Computed values

Within RPBE//rev-vdW-DF2, Ru(EtCp)(dmpd) adsorbed on Ru(0001) (dmpd: 2,4-dimethylpentadienyl) (remark: the same calculation in rev-vdW-DF2 missed its lab check; an adsorbed state has a lower form, perhaps behind a barrier) is found to have an adsorption energy (negative values indicate binding) of 0.62 eV and a formation energy with Ru(s), CH₄(g) and H₂(g) as reference states of 16.76 eV.
The point defect Co_Si in 4H-SiC (charge-state-specific ground-state geometry) was studied in DD-r²SCAN (remark: the spin is unsure; not checked against measurements), where its lowest principal value of the elastic dipole tensor for q = -1, EF = E_VBM (positive = expansive) equals 3.0 eV, its middle principal elastic dipole moment at charge -1, Fermi level at VBM (sign convention: positive expands the crystal) equals 5.1 eV and its largest eigenvalue of the defect force-dipole tensor at charge -1, with the Fermi level at the valence band edge (positive when the defect expands the lattice) equals 8.8 eV.
Within scalar-relativistic r²SCAN, the isolated neutral B–Sr diatomic system (lowest-lying electronic state obtained) is found to have an energy difference ΔE between the second-lowest and lowest electronic configurations found at a separation of 0.7 Å of 0.35 eV, an energy difference ΔE between the second-lowest and lowest electronic configurations found at a separation of 1.1 Å of 0.93 eV, an energy difference ΔE between the second-lowest and lowest electronic configurations found at a separation of 1.2 Å of 0.89 eV, an energy difference ΔE between the second-lowest and lowest electronic configurations found at a separation of 1.5 Å of 0.80 eV, an energy difference ΔE between the second-lowest and lowest electronic configurations found at a separation of 1.6 Å of 0.47 eV and an energy difference ΔE between the second-lowest and lowest electronic configurations found at a separation of 1.8 Å of 0.17 eV.
Within DFT-r2SCAN, Y on Ge's site in diamond-cubic Ge [Fd-3m] (charge -1, Y relaxed off the site) is found to have a length of each of the 3 shortest Y–Ge contacts, counting neighbors of Y and of its unrelaxed position of 2.83 Å and an Y–Ge distance (4th nearest Ge among the neighbors of Y and of its original site) of 2.98 Å.